Calculated properties

According to PBE0-D3(BJ), gaseous GeCl3(StBu) has a molecular dipole of 3.59 D, a HOMO level of -7.65 eV, a calculated energy difference between the LUMO and the HOMO of 5.71 eV, a vibrational zero-point energy of 337.0 kJ mol⁻¹, a S°(298 K) of 482 J/(mol K) and a harmonic IR peak position of the most intense band of 438 cm-1.

According to ωB97X-D3(BJ), gaseous Pt(CH3)2CpCl has a μ<sub>tot</sub> of 5.12 D.

At the PBE0-D3(BJ) level, gaseous MoO2F2 shows a magnitude of the electric dipole moment, μ of 0.89 D, a HOMO energy of -10.11 eV, a calculated ε<sub>LUMO</sub> − ε<sub>HOMO</sub> of 6.83 eV, an E<sub>ZPE</sub> of 29.4 kJ mol⁻¹ and a S°(298 K) of 315 J/(mol K).

At the ωB97X-D3(BJ) level, gaseous Ir(SiH3)2Cl(CO)3 shows a μ<sub>tot</sub> of 3.19 D.

According to ωB97X-D3(BJ), gaseous IrCp has a μ<sub>tot</sub> of 0.71 D.

At the PBE0-D3(BJ) level, gaseous SnH(NMe2)3 shows a molecular dipole of 0.43 D, a HOMO level of -5.73 eV, a calculated energy difference between the LUMO and the HOMO of 5.46 eV, a vibrational zero-point energy of 660.1 kJ mol⁻¹, a S°(298 K) of 525 J/(mol K) and a harmonic IR peak position of the most intense band of 2953 cm-1.

At the ωB97X-V level, gaseous Ru(cymene) (cymene: p-cymene) shows a μ<sub>tot</sub> of 0.45 D.

According to PBE0-D3(BJ), gaseous cyclo[C(CO)CHCHCHCH] has a magnitude of the electric dipole moment, μ of 0.07 D, a HOMO energy of -6.46 eV, a calculated ε<sub>LUMO</sub> − ε<sub>HOMO</sub> of 4.95 eV, an E<sub>ZPE</sub> of 211.0 kJ mol⁻¹ and a S°(298 K) of 311 J/(mol K).

At the scalar-relativistic r2SCAN level, an isolated pair of neutral C and N atoms (lowest electronic state found, positive if the N end is positive) shows a permanent dipole moment (PDM) at R = 0.05 Å of 0.02 D, a permanent dipole moment (PDM) at R = 0.07 Å of 0.14 D, a permanent dipole moment (PDM) at R = 0.1 Å of 1.92 D, a permanent dipole moment (PDM) at R = 0.125 Å of 0.58 D, a permanent dipole moment (PDM) at R = 0.15 Å of 0.08 D and a permanent dipole moment (PDM) at R = 0.2 Å of -0.40 D.

According to scalar-relativistic r2SCAN, a pair of neutral F and As atoms in vacuum (lowest electronic state found, positive when As carries the partial positive charge) has a permanent dipole moment (PDM) at R = 1 Å of -2.68 D, a permanent dipole moment (PDM) at R = 1.1 Å of -2.22 D, a permanent dipole moment (PDM) at R = 1.2 Å of -1.68 D, a permanent dipole moment (PDM) at R = 1.3 Å of -1.11 D, a permanent dipole moment (PDM) at R = 1.4 Å of -0.50 D and a permanent dipole moment (PDM) at R = 1.5 Å of 0.11 D.

According to scalar-relativistic r2SCAN, a pair of neutral As and Cs atoms in vacuum (lowest electronic state found, positive when Cs carries the partial positive charge) has a permanent dipole moment (PDM) at R = 0.7 Å of 0.43 D, a permanent dipole moment (PDM) at R = 0.8 Å of 0.71 D, a permanent dipole moment (PDM) at R = 0.9 Å of 1.57 D, a permanent dipole moment (PDM) at R = 1 Å of 2.30 D, a permanent dipole moment (PDM) at R = 1.1 Å of 2.73 D and a permanent dipole moment (PDM) at R = 1.2 Å of 3.01 D.

At the ωB97X-D3(BJ) level, gaseous Ir(cyclo[CH2CHCHCHCHCH])(EtCp) shows a μ<sub>tot</sub> of 1.14 D.

At the ωB97M-V without VV10//ωB97X-D3(BJ) level, gaseous Zn(OH)(acac) (name: (acetylacetonato)(hydroxo)zinc) shows a μ<sub>tot</sub> of 4.86 D.

According to ωB97M-V without VV10//ωB97X-D3(BJ), gaseous P(SH) (name: (sulfanyl)phosphorus) (remark: a ground state's spin is unsure) has a μ<sub>tot</sub> of 0.85 D.

According to ωB97M-V without VV10//ωB97X-D3(BJ), gaseous Si2HCl5 (name: pentachlorodisilane) has a μ<sub>tot</sub> of 0.84 D and an orientationally averaged static electronic polarizability of 17.7 Å3.

At the PBE0-D3(BJ) level, gaseous Ge(mmp)2 (mmp: 1-methoxy-2-methyl-2-propoxo) shows a molecular dipole of 1.61 D, a HOMO level of -5.94 eV, a calculated energy difference between the LUMO and the HOMO of 5.73 eV, a vibrational zero-point energy of 836.7 kJ mol⁻¹, a S°(298 K) of 577 J/(mol K) and a harmonic IR peak position of the most intense band of 1209 cm-1.

At the PBE0-D3(BJ) level, gaseous Nb(OMe)5 shows a molecular dipole of 0.94 D, a HOMO level of -7.63 eV, a calculated energy difference between the LUMO and the HOMO of 6.63 eV, a vibrational zero-point energy of 549.4 kJ mol⁻¹, a S°(298 K) of 574 J/(mol K) and a harmonic IR peak position of the most intense band of 1137 cm-1.

At the ωB97M-V without VV10//ωB97X-D3(BJ) level, gaseous CrMe2 (name: dimethylchromium) shows a μ<sub>tot</sub> of 2.60 D.

At the PBE0-D3(BJ) level, gaseous [NbF5]2 shows a molecular dipole of 0.00 D, a HOMO level of -12.44 eV, a calculated energy difference between the LUMO and the HOMO of 8.43 eV, a vibrational zero-point energy of 63.4 kJ mol⁻¹, a S°(298 K) of 516 J/(mol K) and a harmonic IR peak position of the most intense band of 741 cm-1.

According to PBE0-D3(BJ), gaseous Ta(NEt)Et3 has a molecular dipole of 0.73 D, a HOMO level of -6.67 eV, a calculated energy difference between the LUMO and the HOMO of 5.95 eV, a vibrational zero-point energy of 685.6 kJ mol⁻¹, a S°(298 K) of 566 J/(mol K) and a harmonic IR peak position of the most intense band of 1378 cm-1.

According to scalar-relativistic r2SCAN, a pair of neutral He and V atoms in vacuum (lowest electronic state found, positive when V carries the partial positive charge) has a permanent dipole moment (PDM) at R = 2 Å of -1.08 D, a permanent dipole moment (PDM) at R = 2.2 Å of -0.96 D and a permanent dipole moment (PDM) at R = 2.4 Å of -0.79 D.

According to rev-vdW-DF2, gaseous NbOCl3 (from the crystal with space group P-421m, 4 formula units per primitive cell) has a total dipole moment μ<sub>tot</sub> of 1.25 D and a lowest normal-mode frequency (harmonic) of 102 cm-1.

At the ωB97M-V without VV10//ωB97X-D3(BJ) level, gaseous IF (name: iodine monofluoride) shows a μ<sub>tot</sub> of 1.89 D.

According to PBE0-D3(BJ), gaseous [In(tBu)3]2 has a molecular dipole of 0.12 D, a HOMO level of -5.93 eV, a calculated energy difference between the LUMO and the HOMO of 5.22 eV, a vibrational zero-point energy of 1896.9 kJ mol⁻¹, a S°(298 K) of 989 J/(mol K) and a harmonic IR peak position of the most intense band of 2981 cm-1.

At the ωB97M-V without VV10//ωB97X-D3(BJ) level, gaseous In(O)Me (name: methyloxoindium) shows a μ<sub>tot</sub> of 6.20 D.

At the scalar-relativistic r2SCAN level, an isolated pair of neutral Si and Pt atoms (lowest electronic state found, positive if the Pt end is positive) shows a permanent dipole moment (PDM) at R = 0.25 Å of -3.29 D, a permanent dipole moment (PDM) at R = 0.3 Å of -4.60 D, a permanent dipole moment (PDM) at R = 0.35 Å of -3.30 D, a permanent dipole moment (PDM) at R = 0.4 Å of -2.41 D, a permanent dipole moment (PDM) at R = 0.45 Å of -1.63 D and a permanent dipole moment (PDM) at R = 0.5 Å of -1.00 D.

According to scalar-relativistic r2SCAN, a pair of neutral P and Ba atoms in vacuum (lowest electronic state found, positive when Ba carries the partial positive charge) has a permanent dipole moment (PDM) at R = 1.2 Å of 2.63 D, a permanent dipole moment (PDM) at R = 1.3 Å of 2.87 D, a permanent dipole moment (PDM) at R = 1.4 Å of 1.96 D, a permanent dipole moment (PDM) at R = 1.5 Å of 2.82 D, a permanent dipole moment (PDM) at R = 1.6 Å of 3.63 D and a permanent dipole moment (PDM) at R = 1.8 Å of 3.19 D.

At the ωB97X-D3(BJ) level, gaseous IrF5 (remark: a ground state's spin is unsure) shows a μ<sub>tot</sub> of 1.39 D.

At the ωB97X-D3(BJ) level, gaseous MoO(OC6H5)(OH)Cl2 shows a μ<sub>tot</sub> of 3.16 D.

According to ωB97X-D3(BJ), gaseous Al(SiH3)(CH3)Cl has a μ<sub>tot</sub> of 1.93 D.

At the PBE0-D3(BJ) level, gaseous IrCp(CO)(py) (py: pyridine) shows a molecular dipole of 4.82 D, a HOMO level of -4.66 eV, a calculated energy difference between the LUMO and the HOMO of 3.06 eV, a vibrational zero-point energy of 483.2 kJ mol⁻¹, a S°(298 K) of 473 J/(mol K) and a harmonic IR peak position of the most intense band of 2028 cm-1.

At the ωB97X-D3(BJ) level, gaseous Al(dmpd)(CH3)2 (dmpd: 2,4-dimethylpentadienyl) shows a μ<sub>tot</sub> of 2.05 D.